Computed values

* N1 Sn1 Ti2 (R-3m): HSE06 hybrid DFT (remark: without LO-TO splitting) highest zone-center phonon 602 cm⁻¹